{"compound": "LiAgPbSe2", "space_group": "P2/c", "method": "PET-OMat-S (machine-learned potential)", "volume per atom [Å³ per atom]": 25}
{"compound": "Li2MgCdP2", "space_group": "P-4m2", "method": "PBEsol+D3(BJ)", "volume per atom [Å³ per atom]": 17}
{"compound": "Cs2N2F", "space_group": "C2/m", "method": "r2SCAN", "volume per atom [Å³ per atom]": 26}
{"compound": "SrTa2V2O11", "space_group": "Cm, No. 8", "method": "HSE06", "volume per atom [Å³ per atom]": 15}
{"compound": "Ba2CaTaO6", "space_group": "C2/m, No. 12", "method": "WC", "electronic density of states near the Fermi level (within about 0.2 eV) [states/eV per atom]": 0.934}
{"compound": "Pd3Te8", "space_group": "R-3, No. 148", "system": "+0.8% uniaxial strain along [0001]", "method": "mTASK", "electronic density of states near the Fermi level (within about 0.4 eV) [states/eV per atom]": 0.468}
{"compound": "Mo5Mn3", "space_group": "P4/mmm, No. 123", "method": "r2SCAN", "remark": "doubtful", "enthalpy of formation [eV/atom]": 0.2}
{"compound": "Al3VO7", "space_group": "R3m, No. 160", "method": "PET-MAD-S 1.6 (machine-learned potential)", "remark": "without LO-TO splitting", "highest phonon wavenumber at q = 0 (without LO–TO splitting) [cm⁻¹]": 1051}
{"compound": "Ni3Ge4", "space_group": "C2/m", "method": "r2SCAN", "cell parameter a [Å]": 11.21, "cell length b [Å]": 3.729, "c [Å]": 4.823, "volumetric mass density [g/cc]": 7.892, "mean nearest-neighbor separation [Å]": 2.387, "β (conventional cell) [degrees]": 103.1}
{"compound": "Cs6TeSO8F2", "space_group": "F-43m, No. 216", "system": "+1.5% biaxial strain in the (111) plane", "method": "HSE06", "cell parameter a [Å]": 12.29, "volumetric mass density [g/cc]": 4.024, "mean nearest-neighbor separation [Å]": 2.263, "shortest S–X distance (X in the first shell) [Å]": 1.478, "maximum first-shell bond length around sulfur [Å]": 1.478, "lattice strain Δd/d0 of the (111) planes [%]": -1.162}
{"compound": "VCrMnGe", "space_group": "F-43m, No. 216", "system": "-1.2% uniaxial strain along [110]", "method": "PET-OMat-S (machine-learned potential)", "volume per atom [Å³ per atom]": 12}
{"compound": "Mg2HfPb", "space_group": "P4/mmm, No. 123", "method": "HSE06", "volume per atom [Å³ per atom]": 22}
{"compound": "MgCu2O3", "space_group": "Pmmn", "method": "r2SCAN", "maximum first-shell bond length around oxygen [Å]": 2.145}
{"compound": "Fe2In3", "space_group": "P-3m1", "system": "+2% biaxial strain in the (0001) plane", "method": "PBEsol+DMFT", "highest long-lived on-site d-electron moment in the paramagnetic (PM) phase [μB]": 1.862, "instantaneous d-shell moment (maximum over sites) [μB]": 2.323, "quasiparticle mass renormalisation": 5.018}
{"compound": "CuHgScTe3", "space_group": "Cm, No. 8", "method": "r2SCAN", "Hill-averaged shear modulus GH [GPa]": 10.88, "polycrystalline Young's modulus (Hill) [GPa]": 30.22, "VRH Poisson's ratio": 0.389, "aggregate compressional wave velocity VP [km/s]": 3.160, "transverse elastic wave velocity in the polycrystal [km/s]": 1.347}
{"compound": "chalcopyrite magnesium silicon arsenide", "system": "-4.5% biaxial strain in the (100) plane", "method": "PBEsol", "volume per atom [Å³ per atom]": 22}